Calculated properties

trimethylsilane adsorbed on the bare Pd(111) surface, undissociated, 0.95 molecules/nm²
functional: r2SCAN+rVV10
remark: this method missed its lab check; at best metastable, as a reacted form is lower in r2SCAN+rVV10
E_ads (negative for stable adsorption): -0.72 eV

Si(110) surface with its remaining dangling bonds terminated by H, reaction SiHCl3(g) → SiHCl2* + Cl* (dissociative adsorption) at two top atoms that face each other across a trough (bare Si and bare Si), 1.25 nm² surface cell
functional: transition-state theory on r2SCAN+rVV10
remark: this method missed its lab check on barriers
log10 of the rate constant in s⁻¹ from the adsorbed state at 800 °C: 10.3

the gas-phase protolysis AlCl3 + HBr → AlBrCl2 + HCl
functional: transition-state theory with Eckart tunneling on PW6B95-D3(BJ)//ωB97X-D3(BJ)
remark: the same calculation in ωB97M-V missed its lab check on rates; overstated, as the saddle lies below the reactants
log10 of the high-pressure-limit rate constant (cm³ molecule⁻¹ s⁻¹) at 100 °C: -11.2
log10 of the high-pressure-limit rate constant (cm³ molecule⁻¹ s⁻¹) at 200 °C: -11.6
log10 of the high-pressure-limit rate constant (cm³ molecule⁻¹ s⁻¹) at 300 °C: -11.8
log10 of the high-pressure-limit rate constant (cm³ molecule⁻¹ s⁻¹) at 400 °C: -11.9

α-aluminium oxide (space group R-3c), Y_Al-V_O pair, charge +1, spin 1/2, about C1 symmetry, nucleus: O with 4 Al at 1.87 to 1.96 Å, 3.29 Å from the atom with the most spin
functional: HSE06
PAW-sphere p spin population of the atom: 0.026 electrons

HfO2-on-silicon system with (001) substrate orientation, O atom (bonded to 4 Hf at 2.04 to 2.41 Å; 2.6 Å from the defect's centre; 3.4 Å into the amorphous HfO2 from the interface) at an O vacancy (charge 0; 2.7 Å into the amorphous HfO2 from the interface) in a stack
functional: HSE06
remark: one small model of the interface
ground-state intrinsic atomic orbital charge q_IAO of O: -0.77 e

Ge(100)-(2×1) with coadsorbed SH and H (one pair per dimer, all SH along one edge of the dimer row), band of the bend of GeH bonded to three Ge (8 modes per cell) at the reacting site before the step S-H* + HfCl4 → S-HfCl3* + HCl, cell area 1.3 nm²
functional: PBEsol
remark: not checked against measurements
IIR per cell (E ⊥ surface): 1.0 km/mol

osmium (space group P6_3/mmc), free-standing 0.65 nm thick (0001) film, 3 atomic planes, ordered array of 7.7 F adatoms per nm² on the upper surface
functional: r2SCAN
DOS at EF per conductor atom: 0.527 states/(eV atom)

near-interface V_N–O defect in the Al2SiO5/GaN(0001) stack, Ga-face GaN(0001)/Al2SiO5, interface no. 1, 1.5 Å on the GaN side
functional: HSE06
remark: one site in one model
net spin magnetic moment in charge state -1: 0.00 Bohr magnetons
closest-neighbor bond length of the O atom, to Ga, charge state -1: 1.837 Å
intrinsic atomic orbital (IAO) partial charge of O in charge state -1: -0.77 e

amorphous gallium zinc oxide with an atomic Ga:Zn ratio of 1:2, H atom (neighbours Ga at 1.67 Å (which has 4 O), Zn at 1.75 Å (3 O); nearest O at 2.75 and 2.92 Å) at an O vacancy holding one H (charge 0; as H on metal; the missing O was bonded to 2 Ga and 1 Zn; nearest metals Zn at 1.7 Å, Ga at 2.1 Å, Ga at 2.1 Å, Ga at 3.4 Å and Zn at 3.4 Å)
functional: r2SCAN
remark: not checked against measurements; a learned potential made the glass; it may ionize in a larger cell; this form is never the stable one in HSE06
isotropic hyperfine constant A_iso of ¹H: 54.5 MHz
¹H HFCC (smallest-magnitude principal component): 46.1 MHz
principal ¹H hyperfine coupling constant of intermediate magnitude: 47.5 MHz
strongest principal hyperfine coupling to the hydrogen-1 nucleus: 69.8 MHz

pristine InP(110), surface In atom (bonded to 3 P, and to O of the adsorbate; 0.5 Å below the adsorbate-free surface's top heavy atom) beside intact adsorbed H2O2, adsorption density 0.68 nm⁻²
functional: r2SCAN+rVV10
remark: at best metastable, as a reacted form is lower
shortest In–P bond: 2.53 Å
longest In–P bond length: 2.54 Å
d(In–O_ads): 2.36 Å

molybdenum (space group Im-3m), randomly placed In atoms on Mo sites, N_defects/N_sites = 3.0/100
functional: r2SCAN on PBEsol geometries
N(EF): 0.53 states/(eV atom)

amorphous indium gallium oxide with an atomic In:Ga ratio of 2:1, O atom (bonded to 2 In and 2 Ga; 2.29 Å from the defect) at an O vacancy (charge +2; the missing O was bonded to 1 In and 2 Ga; nearest metals Ga at 2.1 Å, In at 2.2 Å, Ga at 2.6 Å, Ga at 2.8 Å and In at 3.6 Å)
functional: HSE06 on r2SCAN geometries
remark: such values missed their lab check; a learned potential made the glass; includes a lasting rearrangement of the glass
¹⁷O quadrupole coupling constant (C_Q): -3.01 MHz

zinc monoxide, In_Zn-V_O pair, spin state with total moment 0 μB for defect charge +3 and 1 μB for defect charge +2, metastable form of the defect at charge +2
functional: HSE06
remark: one charge is never the lowest (negative U); the pair isn't bound at some charges; one vibration describes it poorly; from an extrapolated curve; such values missed their lab check
Huang-Rhys parameter for charge state +2, from the relaxed geometry of charge state +3: 77

CH2C(C)C(C)CH2* → 2 CH2CC* on Al/Ru-terminated RuAl(110)
functional: r2SCAN+rVV10//rev-vdW-DF2
remark: not checked against measurements; the slab's lower magnetic state isn't used
reaction energy for separately adsorbed reactants and products: 0.52 eV

hydroxylated α-cristobalite SiO2(101) (single silanols, 4.9 OH/nm²), band of the Hf-O stretch of OH bonded to Hf (mixed with the bend of OH bonded to Hf; the 3rd highest in wavenumber of 3 such; 2 modes per cell) at the reacting site before the step Hf-O-H* + InMe3 → Hf-O-InMe2* + CH4 (earlier: HfCl4 binds at O-H and loses Cl as HCl, then H2O replaces the grafted group's Cl with OH, releasing HCl (three times)), cell area 1.6 nm²
functional: PBEsol
remark: not checked against measurements
IIR per cell (E ⊥ surface): 2.5 km/mol

gas-phase protolysis Ru(MeCp)2 + CH3OH → Ru(CH3O)(MeCp) + MeCpH, MeCpH: 1-methylcyclopentadiene
functional: transition-state theory with Eckart tunneling on ωB97M-V//ωB97X-D3(BJ)
remark: this method missed its lab check on rates
common logarithm of the limiting high-pressure reaction probability per collision at 100 °C: -33.8
common logarithm of the limiting high-pressure reaction probability per collision at 200 °C: -27.2
common logarithm of the limiting high-pressure reaction probability per collision at 300 °C: -23.2
common logarithm of the limiting high-pressure reaction probability per collision at 400 °C: -20.4

a-InGaZnO (In:Ga:Zn = 2:1:3), 12 O atoms (those within 4 Å of the defect) at an O vacancy holding one H (charge +1; as H on metal; the missing O was bonded to 2 In and 1 Ga; nearest metals In at 2.1 Å, In at 2.3 Å, Ga at 2.7 Å, Zn at 3.0 Å and Ga at 3.2 Å)
functional: r2SCAN
remark: not checked against measurements; a learned potential made the glass; includes a lasting rearrangement of the glass; without the cell's charged background, about 0.2 eV higher per unit of positive charge
average initial-state O 1s core-level binding energy shift relative to the same atoms in the defect-free structure: 0.17 eV

protolytic elimination of HF from MoClF5 + HCl to form MoCl2F4 in the gas phase
functional: transition-state theory with Eckart tunneling on CCSD(T)//ωB97X-D3(BJ)
remark: the same calculation in ωB97M-V missed its lab check on rates; its basis overbinds saddles with such heavy atoms, so the barrier is probably too low
log10 of the high-pressure-limit rate constant (cm³ molecule⁻¹ s⁻¹) at 100 °C: -26.8
log10 of the high-pressure-limit rate constant (cm³ molecule⁻¹ s⁻¹) at 200 °C: -23.9
log10 of the high-pressure-limit rate constant (cm³ molecule⁻¹ s⁻¹) at 300 °C: -22.0
log10 of the high-pressure-limit rate constant (cm³ molecule⁻¹ s⁻¹) at 400 °C: -20.7

hydroxylated monoclinic HfO2(-111) with terminal and bridging OH densities of 2.3 and 2.3 nm⁻² respectively, band of the antisymmetric Si-Cl stretch of Cl bonded to Hf and Si (mixed with the antisymmetric Hf-O stretch of O bonded to three Hf and Si; one mode per cell) at the reacting site after the step O-H* + Si2Cl6 → O-Si(SiCl3)Cl2* + HCl (SiCl3 = trichlorosilyl), cell area 1.3 nm²
functional: r2SCAN+rVV10
remark: such values missed their lab check in r2SCAN+rVV10; the product may have lower forms
harmonic frequency: 392 1/cm
vibrational wavenumber in the harmonic approximation with hydrogen exchanged for deuterium: 392 1/cm

N_3≡P configuration, P substituting for the dangling-bond Si, near the interface of Si3N4 on the polar Al0.25Ga0.75N faces, Si3N4/Al0.25Ga0.75N interface #2 (N-polar, (000-1)), 5.1 Å on the amorphous Si3N4 side
functional: HISS
remark: one site in one model; the same calculation in HSE06 missed its lab check
(0/-1) charge transition level above the VBM of Al0.25Ga0.75N: 3.94 eV
(-1/-2) charge transition level above the VBM of Al0.25Ga0.75N: 4.42 eV

an extra Zn atom in amorphous La2O3, charge +2, Fermi level at mid-gap, mean over cells' lowest sites
functional: DD-PBE0 on r2SCAN geometries
remark: not checked against measurements; a learned potential made the glass; the glass settled further in some cells
solution energy relative to a free Zn atom: -1.95 eV

baddeleyite (zirconium oxide), Cl_O-Ta_Zr pair, charge -1, spin 1/2, on the O site with 3 Zr at a mean 2.09 Å, about C1 symmetry, nucleus: Cl with 1 Ta at 2.39 Å, 2 Zr at 2.45 to 2.60 Å and 3 O at 2.62 to 2.73 Å, part of the defect, 2.39 Å from the atom with the most spin
functional: HSE06
remark: this charge is never the stable one
Voronoi atomic spin population ρ: 0.028 electrons
PAW-sphere p spin population of the atom: -0.005 electrons
d contribution to the site's PAW-sphere spin magnetisation: 0.011 electrons

wurtzite GaN with Mg on 18.8% of the cation sites and compensating vacancies on 6.25% of the N sites, cell and ions relaxed to zero stress, single Ga39Mg9N45 SQS cell
functional: HSE06 on r2SCAN+rVV10 geometries
remark: this method missed its lab check
calculated VBM–CBM gap (counting any defect levels): 1.5 eV

dissociation of adsorbed H2 into 2 adsorbed H on Al/Sc-terminated Al3Sc(111) precovered with Cl at 8.6 atoms/nm², surface cell area 1.16 nm²
functional: harmonic transition-state theory on optB88-vdW//rev-vdW-DF2
remark: the same calculation in rev-vdW-DF2 missed its lab check on clean surfaces' barriers
log₁₀ of the forward rate constant kf (s⁻¹) at 200 °C: 3.4
log₁₀ of the forward rate constant kf (s⁻¹) at 300 °C: 4.4
log₁₀ of the forward rate constant kf (s⁻¹) at 400 °C: 5.1
300 °C reverse rate constant per site at unit coverages, log10(k/s⁻¹): 3.5
log10 of the probability of reaction per impinging gas molecule at 300 °C, provided the layer does not block it: -6.7